formula & space group & system & theory & remark & hole mass (harmonic mean over directions) [m_e] \\
\hline
lead zirconate titanate 50/50 (Pb2ZrTiO6) & No. 25 & - & DFT (r2SCAN) & doubtful & 0.541 \\
Sn3S5Se & No. 156 & - & r²SCAN+D3(BJ) & - & 0.563 \\
SeICl & R-3 & - & r²SCAN+rVV10 & - & 0.783 \\
CsH2SbO4 & No. 4 & -2.25% biaxial strain in the (001) plane & PBE+D3 & doubtful & 7.357 \\